WMoSi4C6 in P3m1; r2SCAN+SOC; density of states within about 0.4 eV of the Fermi energy 0.289 states/eV per atom